Computed values

formula  symmetry  case  theory  remark  result
cubic Laves phase Au2Na  -  [110] axis strained uniaxially by +0.75%  PBEsol  -  D(E) averaged from about 0.2 eV below to about 0.2 eV above E_F 0.227 states/eV per atom; strain-induced change in total energy 0.338 meV atom⁻¹; uniaxial stress σ (positive in tension) 0.736 GPa
TaC  Fm-3m  on the lattice of VC  r2SCAN  -  D(E) averaged from about 0.2 eV below to about 0.2 eV above E_F 0.243 states/eV per atom; mean Fermi velocity ⟨v_F⟩ 11.55 10⁵ m/s
GaP2Sb  P-4m2  lattice fixed to that of GaAlP2  PBEsol  -  D(E) averaged from about 0.2 eV below to about 0.2 eV above E_F 0.583 states/eV per atom
ordered W0.5Mo0.5N  P3m1  -  PBE  doubtful: the average over energy may be far from the value at the Fermi level itself, and can even change the other way  D(E) averaged from about 0.2 eV below to about 0.2 eV above E_F 0.675 states/eV per atom